Simulation summary

compound, system, method, remark, result
hydroxylated (0001) surface of α-Al2O3 with a bridging OH density of 15.3 nm⁻², "Cl atom (bonded to Si; one of 4 alike) of intact adsorbed Si2Cl6, coverage 0.73 per nm²", HSE06 ΔSCF on r2SCAN+rVV10 geometries, "not checked against measurements; partly dissociated, with a bond stretched by over 18%; a bond of the surface opens", core-level Cl 2p3/2 binding-energy shift (relative to Cl bonded to Si in gaseous Si2Cl6) -2.83 eV
clean Co(0001), "ordered monolayer of the phosphonic acid C12H27O3P (R-PO(OH)2 → RPO3* + H2, R = dodecyl)", rev-vdW-DF2, "not checked against measurements; a small difference, which magnifies errors", "reaction energy per added molecule (on going from 3.17 to 3.81 per nm², negative if favourable) -0.5 eV; reaction energy per added molecule (on going from 3.81 to 4.76 per nm², negative if favourable) -4.4 eV"